{"compound": "Au2AgSn", "space_group": "P4/mmm, No. 123", "method": "DFT-HSE06", "DOS near EF (about ±0.2 eV) [states/eV per atom]": 0.233, "average vF [10⁵ m/s]": 11.66, "Hill-averaged shear modulus GH [GPa]": 15.68, "Hill-averaged Young's modulus [GPa]": 44.68, "C11 [GPa]": 104.3, "C12 [GPa]": 99.96}